1. cubic Ce-Ag-Cd compound CeAg₂Cd in Fm3̄m, at the lattice parameters of CeAg₂In: GGA-PBEsol lowest optical phonon at the zone centre (negative if imaginary) 74.99 cm⁻¹
2. Ge6SiC in P3m1, +1.5% biaxial strain in the (0001) plane, other dimensions held: r²SCAN lowest optical phonon at the zone centre (negative if imaginary) 56.97 cm⁻¹
3. orthorhombic Cs-Na-Bi compound CsNa₂Bi in Pmmn: HSE lowest optical phonon at the zone centre (negative if imaginary) 36.64 cm⁻¹
4. cubic strontium chloride, (111) in-plane biaxial strain of +2.4%: GGA-PBEsol lowest optical phonon at the zone centre (negative if imaginary) 125.3 cm⁻¹, mean lattice thermal conductivity at 300 K 2.002 W/(m K), lattice thermal conductivity across the c axis at 300 K 1.878 W/(m K), lattice thermal conductivity along the c axis at 300 K 2.251 W/(m K), mean lattice thermal conductivity at 300 K with a single isotope of each element 2.011 W/(m K); vs observed: unstrained SrCl2 (Fm-3m): thermal conductivity = 2.11 W/(m K) (ceramic, 300 K, hot-pressed, impure, corrected for 3 vol% TiO2 opacifier), thermal conductivity = 2.2074 W/(m K) (ceramic, 299.01 K, 99% dense, hot pressed with 3 vol% TiO2, corrected for radiation and TiO2, radial heat flow)
5. Zr3Sn in P63/mmc: GGA-PBEsol lowest optical phonon at the zone centre (negative if imaginary) 43.40 cm⁻¹
6. tetragonal AsBIn₄P₄ in I4̄m2, at p = 1 GPa: GGA-PBEsol lowest optical phonon at the zone centre (negative if imaginary) 38.07 cm⁻¹
7. tetragonal Ba-Rh-Ir-Al compound BaRhIrAl₂ in I4̄m2: GGA-PBEsol lowest optical phonon at the zone centre (negative if imaginary) 97.08 cm⁻¹, resistivity from phonons at 300 K (in the basal plane) 22.63 μΩ cm, resistivity from phonons at 300 K (along c) 24.03 μΩ cm, electron-phonon coupling constant λ 0.143, electrons' mean free path at 300 K 19.23 nm
8. orthorhombic Y-Ru-Ir compound YRuIr in Imma: GGA-PBEsol lowest optical phonon at the zone centre (negative if imaginary) 76.59 cm⁻¹
9. monoclinic Au₂Ba₄OS₇Sr in Cm, (100) in-plane biaxial strain of +3%: PET-MAD-S 1.6 (machine-learned potential) lowest optical phonon at the zone centre (negative if imaginary) 45.44 cm⁻¹
10. tetragonal beryllium selenide (BeSe) in P4/nmm, +0.5% uniaxial strain parallel to [100]: HSE06+D3 lowest optical phonon at the zone centre (negative if imaginary) 136.3 cm⁻¹
11. rhombohedral ordered GaAs₀.₈Sb₀.₂ in R3m, at the lattice parameters of In₅As₄Sb: SevenNet-0 (machine-learned potential) lowest optical phonon at the zone centre (negative if imaginary) 33.63 cm⁻¹
12. rhombohedral ordered In₀.₆Ga₀.₄As in R3m: SevenNet-l3i5 (machine-learned potential) lowest optical phonon at the zone centre (negative if imaginary) 33.72 cm⁻¹
13. orthorhombic Al₃PSb₂ in Imm2, (001) in-plane biaxial strain of +3%: r²SCAN lowest optical phonon at the zone centre (negative if imaginary) 75.84 cm⁻¹, mean lattice thermal conductivity at 300 K 32.40 W/(m K), mean lattice thermal conductivity at 300 K with a single isotope of each element 33.14 W/(m K)
14. H2HgF4 in C2/m, at 3 GPa: optB88-vdW lowest optical phonon at the zone centre (negative if imaginary) 107.0 cm⁻¹
15. tetragonal cadmium mercury zinc sulfide (CdHgZn₂S₄) in P4̄2m: PET-OMAD-S (machine-learned potential) lowest optical phonon at the zone centre (negative if imaginary) 42.42 cm⁻¹
16. orthorhombic tantalum nickel silicide (Ta₂NiSi₂) in Immm: HSE lowest optical phonon at the zone centre (negative if imaginary) 84.60 cm⁻¹